First-principles data

| Formula | Symmetry | Case | Method | Result |
|---|---|---|---|---|
| lead diiodide | - | 2D form | GGA-PBE | EA 4.0 eV |
| orthorhombic Y2AlSi2 | Immm | (001) biaxial strain, ε = -0.75% | GGA-PBEsol | theoretical E_gap 0.0 eV |